Computed values

wurtzite gallium(III) nitride (P63mc), Sc_Ga–N_i center, charge +2, spin 1/2, about Cs symmetry, nucleus: Ga with 4 N at 1.94 to 1.96 Å, 3.57 Å from the atom with the most spin
functional: r2SCAN on HSE06 geometries
quadrupole coupling eQVzz/h of ⁶⁹Ga: -4.75 MHz
net spin on the atom (in its Voronoi cell): -0.001 electrons

β-gallia, Ca_Ga–Zn_Ga center, charge -1, spin 1/2, on the Ga site with 4 O at a mean 1.84 Å and the Ga site with 6 O at a mean 2.00 Å, about C1 symmetry, nucleus: Ga with 4 O at 1.81 to 1.86 Å, 1.86 Å from the atom with the most spin
functional: PBEsol on HSE06 geometries
quadrupole coupling eQVzz/h of ⁶⁹Ga: 24.3 MHz
net spin on the atom (in its Voronoi cell): -0.003 electrons